Computed values

With transition-state theory with Eckart tunneling on PW6B95-D3(BJ)//ωB97X-D3(BJ), we obtain for the gas-phase ligand exchange SiF4 + SiH2Cl2 → SiClF3 + SiH2ClF (remark: not checked against measurements) a decadic logarithm of the reaction rate constant in cm³ per molecule per second at 100 °C in the high-pressure limit of -34.7, a decadic logarithm of the reaction rate constant in cm³ per molecule per second at 200 °C in the high-pressure limit of -30.4, a decadic logarithm of the reaction rate constant in cm³ per molecule per second at 300 °C in the high-pressure limit of -27.5 and a decadic logarithm of the reaction rate constant in cm³ per molecule per second at 400 °C in the high-pressure limit of -25.4.
With transition-state theory with Eckart tunneling on PW6B95-D3(BJ)//ωB97X-D3(BJ), we obtain for the gas-phase abstraction Ru(CH2CHCHCH2)(PhEt) + OH → Ru(cyclo[C(CHCH3)CHCHCHCHCH])(CH2CHCHCH2) + H2O (PhEt: ethylbenzene) (remark: not checked against measurements; in ωB97M-V at 300 °C it's limited by collisions, so only an upper bound; overstated, as the saddle lies below the reactants) a decadic logarithm of the reaction rate constant in cm³ per molecule per second at 100 °C in the high-pressure limit of -9.3, a decadic logarithm of the reaction rate constant in cm³ per molecule per second at 200 °C in the high-pressure limit of -9.2, a decadic logarithm of the reaction rate constant in cm³ per molecule per second at 300 °C in the high-pressure limit of -9.2 and a decadic logarithm of the reaction rate constant in cm³ per molecule per second at 400 °C in the high-pressure limit of -9.4.
With transition-state theory with Eckart tunneling on PW6B95-D3(BJ)//ωB97X-D3(BJ), we obtain for the gas-phase reaction between SiH₂Cl₂ and SiCl₂ yielding the insertion product SiH₂ClSiCl₃ (remark: the same calculation in ωB97M-V missed its lab check on rates; may be far slower at low pressure) a decadic logarithm of the reaction rate constant in cm³ per molecule per second at 100 °C in the high-pressure limit of -19.7, a decadic logarithm of the reaction rate constant in cm³ per molecule per second at 200 °C in the high-pressure limit of -18.6, a decadic logarithm of the reaction rate constant in cm³ per molecule per second at 300 °C in the high-pressure limit of -17.9 and a decadic logarithm of the reaction rate constant in cm³ per molecule per second at 400 °C in the high-pressure limit of -17.4.
With transition-state theory with Eckart tunneling on ωB97M-V//ωB97X-D3(BJ), we obtain for gas-phase ligand exchange between Ir(CH₂CHCH₂)(CO)₃ and BH₃ to form IrH(CO)₃ and BH₂CH₂CHCH₂ (remark: not checked against measurements; a lower saddle may exist) a decadic logarithm of the reaction rate constant in cm³ per molecule per second at 100 °C in the high-pressure limit of -17.8, a decadic logarithm of the reaction rate constant in cm³ per molecule per second at 200 °C in the high-pressure limit of -16.6, a decadic logarithm of the reaction rate constant in cm³ per molecule per second at 300 °C in the high-pressure limit of -15.7 and a decadic logarithm of the reaction rate constant in cm³ per molecule per second at 400 °C in the high-pressure limit of -15.1.
Calculations on the gas-phase oxidative addition IrCp(CO) + NH3 → IrH(NH2)Cp(CO) with transition-state theory with Eckart tunneling on CCSD(T)//ωB97X-D3(BJ) (remark: the same calculation in ωB97M-V missed its lab check on rates; needs a change of spin, so may be far slower; overstated, as the saddle lies below the reactants; may be far slower at low pressure; strong spin-orbit coupling is left out; its basis overbinds saddles with such heavy atoms, so the barrier is probably too low) yield a log10 k (k in cm³ molecule⁻¹ s⁻¹, 100 °C, singlet path, high-pressure limit) of -9.3, a log10 k (k in cm³ molecule⁻¹ s⁻¹, 200 °C, singlet path, high-pressure limit) of -9.2, a log10 k (k in cm³ molecule⁻¹ s⁻¹, 300 °C, singlet path, high-pressure limit) of -9.3 and a log10 k (k in cm³ molecule⁻¹ s⁻¹, 400 °C, singlet path, high-pressure limit) of -9.6.
With transition-state theory with Eckart tunneling on ωB97M-V//ωB97X-D3(BJ), we obtain for the gas-phase reaction HfCpCl3 + Si(NH2)4 → Hf(NHSi(NH2)3)CpCl2 + HCl (second reactant: a molecular model of an amino group; surface modeled: silicon nitride) (remark: not checked against measurements; the pair has a much lower bound form, so the molecule may stay on the site instead; another of the model's groups binds in the highest saddle, which may lie too low) a decadic logarithm of the reaction rate constant in cm³ per molecule per second at 100 °C in the high-pressure limit of -16.8, a decadic logarithm of the reaction rate constant in cm³ per molecule per second at 200 °C in the high-pressure limit of -16.9, a decadic logarithm of the reaction rate constant in cm³ per molecule per second at 300 °C in the high-pressure limit of -16.9 and a decadic logarithm of the reaction rate constant in cm³ per molecule per second at 400 °C in the high-pressure limit of -16.9.
Calculations on the gas-phase reaction Hf(N(CH3)2)3Cp + SiH3NHSiH3 → Hf(N(SiH3)2)(N(CH3)2)2Cp + HN(CH3)2 (second reactant: a molecular model of an imide bridge; surface modeled: silicon nitride) with transition-state theory with Eckart tunneling on PW6B95-D3(BJ)//ωB97X-D3(BJ) (remark: not checked against measurements) yield a decadic logarithm of the reaction rate constant in cm³ per molecule per second at 100 °C in the high-pressure limit of -19.4, a decadic logarithm of the reaction rate constant in cm³ per molecule per second at 200 °C in the high-pressure limit of -19.0, a decadic logarithm of the reaction rate constant in cm³ per molecule per second at 300 °C in the high-pressure limit of -18.7 and a decadic logarithm of the reaction rate constant in cm³ per molecule per second at 400 °C in the high-pressure limit of -18.4.
With transition-state theory with Eckart tunneling on ωB97M-V//ωB97X-D3(BJ), we obtain for the gas-phase reaction Hf(MeCp)2(CH3)2 + HOSiH2OSiH2OH → Hf(OSiH2OSiH2OH)(MeCp)2(CH3) + CH4 (second reactant: a molecular model of a pair of neighbouring silanols; surface modeled: silica) (remark: not checked against measurements; a proton relay through the neighboring OH wasn't searched, and can be far lower; overstated, as the saddle lies below the reactants) a decadic logarithm of the reaction rate constant in cm³ per molecule per second at 100 °C in the high-pressure limit of -17.9, a decadic logarithm of the reaction rate constant in cm³ per molecule per second at 200 °C in the high-pressure limit of -17.9, a decadic logarithm of the reaction rate constant in cm³ per molecule per second at 300 °C in the high-pressure limit of -17.9 and a decadic logarithm of the reaction rate constant in cm³ per molecule per second at 400 °C in the high-pressure limit of -17.9.
Calculations on the gas-phase protolysis NiCp2 + HI → NiCpI + CpH with transition-state theory with Eckart tunneling on PBE0-D3(BJ)//ωB97X-D3(BJ) (remark: the same calculation in ωB97M-V missed its lab check on rates) yield a decadic logarithm of the reaction rate constant in cm³ per molecule per second at 100 °C in the high-pressure limit of -20.4, a decadic logarithm of the reaction rate constant in cm³ per molecule per second at 200 °C in the high-pressure limit of -18.7, a decadic logarithm of the reaction rate constant in cm³ per molecule per second at 300 °C in the high-pressure limit of -17.7 and a decadic logarithm of the reaction rate constant in cm³ per molecule per second at 400 °C in the high-pressure limit of -16.9.
With transition-state theory with Eckart tunneling on PW6B95-D3(BJ)//ωB97X-D3(BJ), we obtain for the gas-phase ligand exchange SiH3N(CH3)2 + AlH3 → SiH4 + AlH2(N(CH3)2) (remark: not checked against measurements; overstated, as the saddle lies below the reactants) a decadic logarithm of the reaction rate constant in cm³ per molecule per second at 100 °C in the high-pressure limit of -9.3, a decadic logarithm of the reaction rate constant in cm³ per molecule per second at 200 °C in the high-pressure limit of -9.6, a decadic logarithm of the reaction rate constant in cm³ per molecule per second at 300 °C in the high-pressure limit of -10.2 and a decadic logarithm of the reaction rate constant in cm³ per molecule per second at 400 °C in the high-pressure limit of -10.7.
Calculations on the gas-phase oxidative addition Rh(Me-amd)(CO)2 + NH3 → RhH(Me-amd)(NH2)(CO)2 (Me-amd: N,N'-dimethylacetamidinate) with transition-state theory with Eckart tunneling on r²SCAN-D4//ωB97X-D3(BJ) (remark: the same calculation in ωB97M-V missed its lab check on rates; may be far slower at low pressure) yield a decadic logarithm of the reaction rate constant in cm³ per molecule per second at 100 °C in the high-pressure limit of -34.8, a decadic logarithm of the reaction rate constant in cm³ per molecule per second at 200 °C in the high-pressure limit of -30.4, a decadic logarithm of the reaction rate constant in cm³ per molecule per second at 300 °C in the high-pressure limit of -27.4 and a decadic logarithm of the reaction rate constant in cm³ per molecule per second at 400 °C in the high-pressure limit of -25.3.
Calculations on the gas-phase abstraction reaction of SiF₄ with CH₃ to give SiF₃ and CH₃F with transition-state theory with Eckart tunneling on r²SCAN-D4//ωB97X-D3(BJ) yield a decadic logarithm of the reaction rate constant in cm³ per molecule per second at 100 °C in the high-pressure limit of -46.8, a decadic logarithm of the reaction rate constant in cm³ per molecule per second at 200 °C in the high-pressure limit of -39.5, a decadic logarithm of the reaction rate constant in cm³ per molecule per second at 300 °C in the high-pressure limit of -34.6 and a decadic logarithm of the reaction rate constant in cm³ per molecule per second at 400 °C in the high-pressure limit of -31.2.
With transition-state theory with Eckart tunneling on PBE0-D3(BJ)//ωB97X-D3(BJ), we obtain for the gas-phase reaction Ru(tmm)(CO)2 + Si(OH)(CH3)(OSiH3)2 → RuH(OSi(CH3)(OSiH3)2)(tmm)(CO)2 (second reactant: a molecular model of a silanol beside a methyl; surface modeled: a low-k organosilicate; tmm: trimethylenemethane) (remark: not checked against measurements; in ωB97M-V at 300 °C it's limited by the product's own Gibbs energy, so only an upper bound; the pair has a much lower bound form, so the molecule may stay on the site instead; a species has a lower, rearranged form; needs a change of spin, so may be far slower; a species is a high-lying triplet, not what would really form) a log10 k (k in cm³ molecule⁻¹ s⁻¹, 100 °C, singlet path, high-pressure limit) of -35.5, a log10 k (k in cm³ molecule⁻¹ s⁻¹, 200 °C, singlet path, high-pressure limit) of -31.2, a log10 k (k in cm³ molecule⁻¹ s⁻¹, 300 °C, singlet path, high-pressure limit) of -28.4 and a log10 k (k in cm³ molecule⁻¹ s⁻¹, 400 °C, singlet path, high-pressure limit) of -26.3.
Calculations on the gas-phase protolysis MoH2Cp2 + CH3OH → MoH(CH3O)Cp2 + H2 with transition-state theory with Eckart tunneling on PW6B95-D3(BJ)//ωB97X-D3(BJ) (remark: the same calculation in ωB97M-V missed its lab check on rates) yield a decadic logarithm of the reaction rate constant in cm³ per molecule per second at 100 °C in the high-pressure limit of -43.9, a decadic logarithm of the reaction rate constant in cm³ per molecule per second at 200 °C in the high-pressure limit of -37.7, a decadic logarithm of the reaction rate constant in cm³ per molecule per second at 300 °C in the high-pressure limit of -33.5 and a decadic logarithm of the reaction rate constant in cm³ per molecule per second at 400 °C in the high-pressure limit of -30.6.
With transition-state theory with Eckart tunneling on ωB97M-V//ωB97X-D3(BJ), we obtain for the gas-phase reaction MoO2Br2 + Si(OH)(OSiH3)3 → MoO(OSi(OSiH3)3)(OH)Br2 (second reactant: a molecular model of a lone silanol; surface modeled: silica) (remark: not checked against measurements) a decadic logarithm of the reaction rate constant in cm³ per molecule per second at 100 °C in the high-pressure limit of -26.4, a decadic logarithm of the reaction rate constant in cm³ per molecule per second at 200 °C in the high-pressure limit of -24.7, a decadic logarithm of the reaction rate constant in cm³ per molecule per second at 300 °C in the high-pressure limit of -23.5 and a decadic logarithm of the reaction rate constant in cm³ per molecule per second at 400 °C in the high-pressure limit of -22.6.
With transition-state theory with Eckart tunneling on r²SCAN-D4//ωB97X-D3(BJ), we obtain for the gas-phase reaction RuCp2 + C6H5OH → Ru(OC6H5)Cp + CpH (second reactant: a molecular model of a phenolic hydroxyl; surface modeled: an oxidised carbon mask, or a resist) (remark: not checked against measurements) a decadic logarithm of the reaction rate constant in cm³ per molecule per second at 100 °C in the high-pressure limit of -37.8, a decadic logarithm of the reaction rate constant in cm³ per molecule per second at 200 °C in the high-pressure limit of -31.8, a decadic logarithm of the reaction rate constant in cm³ per molecule per second at 300 °C in the high-pressure limit of -28.6 and a decadic logarithm of the reaction rate constant in cm³ per molecule per second at 400 °C in the high-pressure limit of -26.5.
With transition-state theory with Eckart tunneling on PW6B95-D3(BJ)//ωB97X-D3(BJ), we obtain for the gas-phase ligand exchange WCl6 + SiH3N(CH3)2 → W(N(CH3)2)Cl5 + SiH3Cl (remark: not checked against measurements; part of the path wasn't followed, so the barrier may be higher) a decadic logarithm of the reaction rate constant in cm³ per molecule per second at 100 °C in the high-pressure limit of -28.4, a decadic logarithm of the reaction rate constant in cm³ per molecule per second at 200 °C in the high-pressure limit of -25.8, a decadic logarithm of the reaction rate constant in cm³ per molecule per second at 300 °C in the high-pressure limit of -24.1 and a decadic logarithm of the reaction rate constant in cm³ per molecule per second at 400 °C in the high-pressure limit of -22.8.
Calculations on the gas-phase oxidative addition Mo(CH2CHCH2)Cp(CO) + H2 → MoH2(CH2CHCH2)Cp(CO) with transition-state theory with Eckart tunneling on ωB97M-V//ωB97X-D3(BJ) (remark: this method missed its lab check on rates; in ωB97M-V at 300 °C it's limited by collisions, so only an upper bound; overstated, as the saddle lies below the reactants; may be far slower at low pressure) yield a decadic logarithm of the reaction rate constant in cm³ per molecule per second at 100 °C in the high-pressure limit of -8.8, a decadic logarithm of the reaction rate constant in cm³ per molecule per second at 200 °C in the high-pressure limit of -8.8, a decadic logarithm of the reaction rate constant in cm³ per molecule per second at 300 °C in the high-pressure limit of -8.7 and a decadic logarithm of the reaction rate constant in cm³ per molecule per second at 400 °C in the high-pressure limit of -8.7.
Calculations on the gas-phase ligand exchange GeCl4 + Al(CH3)3 → GeCl3CH3 + Al(CH3)2Cl with transition-state theory with Eckart tunneling on ωB97M-V//ωB97X-D3(BJ) (remark: not checked against measurements) yield a decadic logarithm of the reaction rate constant in cm³ per molecule per second at 100 °C in the high-pressure limit of -22.2, a decadic logarithm of the reaction rate constant in cm³ per molecule per second at 200 °C in the high-pressure limit of -20.7, a decadic logarithm of the reaction rate constant in cm³ per molecule per second at 300 °C in the high-pressure limit of -19.6 and a decadic logarithm of the reaction rate constant in cm³ per molecule per second at 400 °C in the high-pressure limit of -18.8.
Calculations on the gas-phase reaction of TiCl₄ with HN(CH₃)₂ to form Ti(N(CH₃)₂)Cl₃ by proton transfer and HCl elimination with transition-state theory with Eckart tunneling on r²SCAN-D4//ωB97X-D3(BJ) (remark: the same calculation in ωB97M-V missed its lab check on rates) yield a decadic logarithm of the reaction rate constant in cm³ per molecule per second at 100 °C in the high-pressure limit of -19.0, a decadic logarithm of the reaction rate constant in cm³ per molecule per second at 200 °C in the high-pressure limit of -18.0, a decadic logarithm of the reaction rate constant in cm³ per molecule per second at 300 °C in the high-pressure limit of -17.3 and a decadic logarithm of the reaction rate constant in cm³ per molecule per second at 400 °C in the high-pressure limit of -16.7.
Calculations on the gas-phase formation of MoOClF₃ and HF from MoOF₄ and HCl by protonolysis with transition-state theory with Eckart tunneling on PW6B95-D3(BJ)//ωB97X-D3(BJ) (remark: the same calculation in ωB97M-V missed its lab check on rates; part of the path wasn't followed, so the barrier may be higher) yield a decadic logarithm of the reaction rate constant in cm³ per molecule per second at 100 °C in the high-pressure limit of -20.4, a decadic logarithm of the reaction rate constant in cm³ per molecule per second at 200 °C in the high-pressure limit of -18.8, a decadic logarithm of the reaction rate constant in cm³ per molecule per second at 300 °C in the high-pressure limit of -17.8 and a decadic logarithm of the reaction rate constant in cm³ per molecule per second at 400 °C in the high-pressure limit of -17.0.
With transition-state theory with Eckart tunneling on r²SCAN-D4//ωB97X-D3(BJ), we obtain for the gas-phase formation of SiH₃I and H₂ from SiH₄ and HI by protonolysis (remark: the same calculation in ωB97M-V missed its lab check on rates) a decadic logarithm of the reaction rate constant in cm³ per molecule per second at 100 °C in the high-pressure limit of -31.4, a decadic logarithm of the reaction rate constant in cm³ per molecule per second at 200 °C in the high-pressure limit of -27.2, a decadic logarithm of the reaction rate constant in cm³ per molecule per second at 300 °C in the high-pressure limit of -24.5 and a decadic logarithm of the reaction rate constant in cm³ per molecule per second at 400 °C in the high-pressure limit of -22.5.
Calculations on the gas-phase ligand exchange WH2Cp2 + Al(CH3)3 → WH2(CH3)Cp + Al(CH3)2Cp with transition-state theory with Eckart tunneling on PW6B95-D3(BJ)//ωB97X-D3(BJ) (remark: not checked against measurements; part of the path wasn't followed, so the barrier may be higher) yield a decadic logarithm of the reaction rate constant in cm³ per molecule per second at 100 °C in the high-pressure limit of -38.4, a decadic logarithm of the reaction rate constant in cm³ per molecule per second at 200 °C in the high-pressure limit of -32.2, a decadic logarithm of the reaction rate constant in cm³ per molecule per second at 300 °C in the high-pressure limit of -29.2 and a decadic logarithm of the reaction rate constant in cm³ per molecule per second at 400 °C in the high-pressure limit of -27.2.
With transition-state theory with Eckart tunneling on r²SCAN-D4//ωB97X-D3(BJ), we obtain for the gas-phase reaction HfCl4 + Si(CH3)(OSiH3)3 → Hf(CH3)Cl3 + SiCl(OSiH3)3 (second reactant: a molecular model of a methyl; surface modeled: a low-k organosilicate) (remark: not checked against measurements; another of the model's groups binds in the highest saddle, which may lie too low) a decadic logarithm of the reaction rate constant in cm³ per molecule per second at 100 °C in the high-pressure limit of -36.0, a decadic logarithm of the reaction rate constant in cm³ per molecule per second at 200 °C in the high-pressure limit of -31.8, a decadic logarithm of the reaction rate constant in cm³ per molecule per second at 300 °C in the high-pressure limit of -29.0 and a decadic logarithm of the reaction rate constant in cm³ per molecule per second at 400 °C in the high-pressure limit of -27.0.